Calculated properties

Q: What does PBE0-D3(BJ)//ωB97X-D3(BJ) give for the entrance-channel complex of the protolysis NbBr<sub>5</sub>(g) + HN(CH<sub>3</sub>)<sub>2</sub>(g) → Nb(N(CH<sub>3</sub>)<sub>2</sub>)Br<sub>4</sub>(g) + HBr(g) (in the singlet electronic state) (remark: not checked against measurements)?
A: The enthalpy relative to the separated reactants at 298 K is -110.2 kJ/mol.

Task: estimate the ωB97M-V//ωB97X-D3(BJ) result for the pre-reaction adduct of MoO<sub>2</sub>F<sub>2</sub> and CH<sub>3</sub>CH(CH<sub>3</sub>)OH on the gas-phase protolysis path yielding MoO<sub>2</sub>(CH<sub>3</sub>CH(CH<sub>3</sub>)O)F + HF (in the singlet electronic state) (remark: not checked against measurements).
Answer: enthalpy relative to the separated reactants at 298 K -67.0 kJ/mol

Q: What does PW6B95-D3(BJ)//ωB97X-D3(BJ) give for the reactant complex of the gas-phase abstraction Sc(Me-amd)3 + CH3 → Sc(CH3NC(CH3)NCH2)(Me-amd)2 + CH4 (doublet; Me-amd: N,N'-dimethylacetamidinate) (remark: not checked against measurements)?
A: The enthalpy relative to the separated reactants at 298 K is -11.7 kJ/mol.

Task: estimate the PBE0-D3(BJ)//ωB97X-D3(BJ) result for the product adduct in the gas-phase ligand-exchange reaction of Ti(C<sub>2</sub>H<sub>5</sub>)Cl<sub>3</sub> with Zn(C<sub>2</sub>H<sub>5</sub>)<sub>2</sub> to give Ti(C<sub>2</sub>H<sub>5</sub>)<sub>2</sub>Cl<sub>2</sub> and Zn(C<sub>2</sub>H<sub>5</sub>)Cl (in the singlet electronic state) (remark: not checked against measurements).
Answer: enthalpy relative to the separated reactants at 298 K -46.0 kJ/mol